Computed values

ωB97X-D3(BJ) predicts that gaseous RuClBr2⁺ (triplet, cation of: dibromochlororuthenium) (remark: a ground state's spin is unsure) has a Hirshfeld charge on the Ru atom of 0.53 e, a Hirshfeld charge on the Cl atom of 0.09 e, a Hirshfeld charge on each Br atom of 0.19 e, a Hirshfeld spin population on the Ru atom of 1.51, a Hirshfeld spin population on the Cl atom of 0.16 and a Hirshfeld spin population on each Br atom of 0.16.
scalar-relativistic Hartree-Fock predicts that a pair of neutral Mo and Cs atoms in vacuum (lowest electronic state found, relative to the separate atoms) (remark: not checked against measurements) has an interaction energy (0.8 Å apart) of 668.6 eV, an interaction energy (0.9 Å apart) of 432.3 eV, an interaction energy (1 Å apart) of 287.9 eV, an interaction energy (1.1 Å apart) of 194.6 eV, an interaction energy (1.2 Å apart) of 133.4 eV and an interaction energy (1.3 Å apart) of 92.00 eV.
RPBE//r2SCAN+rVV10 predicts that the reaction TiCl4 → TiCl3* + Cl* (dissociative adsorption) on bare W(110) surface (1.13 nm² cell) (remark: not checked against measurements) has a reaction energy (from the separated reactants to the product, at the best site found) of -1.79 eV.
DFT-HSE06 gives wurtzite GaN with substitutional Zn on 12.5% of cations, charge-compensated by N vacancies on 4.17% of the N sublattice (stress-free, one quasi-random Ga42Zn6N46 cell, single domain) (remark: the same calculation in r2SCAN+rVV10 missed its lab check) a piezoelectric constant d33 of 3.1 pm/V, a piezoelectric constant d31 of -1.6 pm/V, a piezoelectric constant d15 of -3.4 pm/V and a piezoelectric constant d33,f of a clamped film (along c) of 2.22 pm/V.
DFT-HSE06 predicts that Pt on Ga's site in InGaZnO4 (P2/m) (with its cations ordered, in its lowest form at each charge) (remark: not checked against measurements) has a lowest principal value of the elastic dipole (positive if it expands the crystal) (charge -1, Fermi level at the valence band top) of 3.4 eV, a middle principal value of the elastic dipole (positive if it expands the crystal) (charge -1, Fermi level at the valence band top) of 7.7 eV and a highest principal value of the elastic dipole (positive if it expands the crystal) (charge -1, Fermi level at the valence band top) of 18.3 eV.
TASK predicts that O vacancy with added H near the amorphous Al2O3/amorphous InGa3Zn2O8 interface (2.0 Å into the amorphous Al2O3 from interface 1) (remark: one site in one model; shallow levels aren't counted; the passivant doesn't stay bonded at the defect; includes a wider rearrangement of the stack) has a stable charge with the Fermi level at the VBM of amorphous InGa3Zn2O8 of 3 e and a stable charge with the Fermi level at the CBM of amorphous InGa3Zn2O8 of 1 e.
r2SCAN-D4/SMD//B3LYP-D4 predicts that the aqueous cleavage of the Ga-N bond of [Ga(OH)3-NH2]⁻ (a cluster model of GaN in an alkali) by HF with H3O⁺ (3 further explicit waters, etchant at 1 mol/L, its parts already together, a path on which the metal first binds the new group) (remark: this method missed its lab check; the change with temperature is unreliable; the metal has fewer neighbors than in many solids, so may react far more easily than its film; the metal may hold too few waters; ωB97M-V's barriers on metals are below measured ones) has a log10 of the Eyring rate per bond in s⁻¹ (80 °C, 1 mol/L of preassociated etchant) of 7.9.
HISS predicts that an N dangling bond (backed by two Si) with added F near the interface of Si3N4 on Si(001) (0.6 Å into the amorphous Si3N4 from interface 2) (remark: one site in one model; the site was built around H, so may be tight; a lower structure may be missing; not checked against measurements) has a binding energy (positive if bound) relative to a free F atom (Fermi level at the VBM of Si) of 1.03 eV, a binding energy (positive if bound) relative to a free F atom (Fermi level at mid-gap of Si) of 0.33 eV and a binding energy (positive if bound) relative to a free F atom (Fermi level at the CBM of Si) of -0.37 eV.
CCSD(T)//ωB97X-D3(BJ) gives gaseous Se(OH) (name: hydroxoselenium) (remark: not checked against measurements) a vertical ionization energy of 9.24 eV, an adiabatic ionization energy of 9.14 eV, a vertical electron affinity of 1.57 eV, an adiabatic electron affinity of 1.77 eV and an anion vertical detachment energy of 1.87 eV.
optB88-vdW//rev-vdW-DF2 predicts that the Hacac/Mo(110) adsorption system (Hacac: acetylacetone (enol)) (remark: the same calculation in rev-vdW-DF2 missed its lab check on binding energies) has a harmonic free energy of adsorption at 10 Pa (200 °C) of -0.98 eV, a harmonic free energy of adsorption at 10 Pa (300 °C) of -0.65 eV and a harmonic free energy of adsorption at 10 Pa (400 °C) of -0.34 eV.
DFT-HSE06 predicts that an oxygen–zinc divacancy (V_O–V_Zn) in zinc oxide (charge +1, spin 1/2, about C1 symmetry, nucleus: Zn with 4 O at 1.93 to 2.00 Å, 2.0 Å from the atom with the most spin, the lower in isotropic coupling's size of 2 such) (remark: the isotropic part lacks core polarization) has a principal ⁶⁷Zn hyperfine value (smallest in size) of -15.3 MHz, a principal ⁶⁷Zn hyperfine value (middle in size) of -16.8 MHz and a principal ⁶⁷Zn hyperfine value (largest in size) of -21.0 MHz.
ωB97M-V//r2SCAN+rVV10 predicts that AlMe2Cl adsorbed on α-quartz SiO2(0001) with 9.7 geminal silanols per nm² (coverage 0.70 per nm², intact) (remark: the same calculation in r2SCAN+rVV10 missed its lab check) has an adsorption energy (against half a free [AlMe2Cl]2 molecule) of -0.58 eV.